Simulation summary

1. CaNiGa6 (1 0 2) surface (space group P4/mmm, no. 123), outermost layer Ga, subsurface 2 Ga: r²SCAN tensile surface stress averaged over directions 1.1 N/m
2. Al2SiTe (0 0 1) surface (space group I-42d, no. 122), outermost layer half a layer of Al, subsurface SiTe: r2SCAN+rVV10 outer atoms move out from slab middle (Al) -1.53 Å
3. germanium(IV) sulfide (GeS2) (space group P42/nmc, no. 137), Ge on the S site: r2SCAN+rVV10 with HSE06 band edges (remark: further charges may be stable) transition level above valence band (0/-2) 2.26 eV, transition level below conduction band (0/-2) 0.00 eV
4. LaNi3Al9 (space group R32), (01-12) surface, ending in half a plane of Al over Al: r²SCAN work function 4.41 eV